vdW-DF3-opt2 run on Zn2Ga3Al3 (space group Immm) (remark: doubtful) finished: electronic density of states near the Fermi level (within about 0.2 eV) = 0.326 states/eV per atom
LDA+SOC run on Al4CoGe2Y2, slab cut parallel to the (001) plane, about 10 Å thick (on the ordered crystal's own axes), with Sc for the outermost Y finished: electronic density of states near the Fermi level (within about 0.2 eV) = 0.601 states/eV per atom
DFT (LDA) run on CeI4Sr (space group No. 15), (100) surface, 8.3 Å film finished: electronic density of states near the Fermi level (within about 0.2 eV) = 2.049 states/eV per atom, spin polarisation in the vicinity of the Fermi level = 94.43 %, highest spin moment of any atom = 1.145 μB
DFT-r2SCAN run on Ti2MoAl3 (space group Cmmm) finished: electronic density of states near the Fermi level (within about 0.2 eV) = 0.673 states/eV per atom
HSEsol run on Hf2In3Ti4 (space group No. 12), (100) surface, 13.8 Å film finished: electronic density of states near the Fermi level (within about 0.2 eV) = 0.544 states/eV per atom
WC run on Hf2C (space group R-3m), (11-20) surface, 6.5 Å film (remark: doubtful: the average over energy may be far from the value at the Fermi level itself, and can even change the other way) finished: electronic density of states near the Fermi level (within about 0.2 eV) = 0.897 states/eV per atom
MVS run on SrZn2 (space group No. 191) finished: electronic density of states near the Fermi level (within about 0.2 eV) = 0.698 states/eV per atom, average Fermi velocity = 6.372 10⁵ m/s
WC run on Ge2HfNi2 (space group No. 129), (100) surface, 7.5 Å film finished: electronic density of states near the Fermi level (within about 0.2 eV) = 0.610 states/eV per atom
DFT-HSE06 run on Fe3Ga2, (10-11) film, about 8 Å thick finished: electronic density of states near the Fermi level (within about 0.2 eV) = 0.246 states/eV per atom, spin polarisation in the vicinity of the Fermi level = 11.68 %, highest spin moment of any atom = 3.074 μB
optB88-vdW run on Al2AuZr, slab cut parallel to the (001) plane, about 13 Å thick (on the ordered crystal's own axes), with In for the outermost Al finished: electronic density of states near the Fermi level (within about 0.2 eV) = 0.704 states/eV per atom
DFT-r2SCAN run on S2Sc3Se2 (space group No. 12), (110) surface, 7.0 Å film finished: electronic density of states near the Fermi level (within about 0.2 eV) = 0.348 states/eV per atom
r2SCAN-L run on Cu2S3Sn (space group No. 44) finished: electronic density of states near the Fermi level (within about 0.2 eV) = 0.055 states/eV per atom